DFT results

Compound; Symmetry; System; Functional; Conduction band minimum below the vacuum level [eV]; measured
NaLiAsPN4; I-4; (100) surface, 4.9 Å film; PBEsol; 1.98; -
moganite (O2Si); -; (001) face, 3.4 Å thick film; r²SCAN; 3.13; O2Si (phase not stated): electron affinity 0.9 eV
ordered Ga0.5Al0.5As0.5Sb0.5(11-20) surface; P3m1, no. 156; 4.2 Å thick film; PBEsol; 3.81; -
Ge4SiSn(11-20) surface; P3m1, no. 156; H-terminated 8.3 Å slab; HSE06; 3.39; -